First-principles data

## AlNa₃Se₃ (P2₁/c)
r2SCAN+rVV10 results
electron effective mass: 0.26 electron masses

## NpAc₂Tl₂S₆ (C2/m)
r2SCAN+rVV10 results
electron effective mass: 9.80 electron masses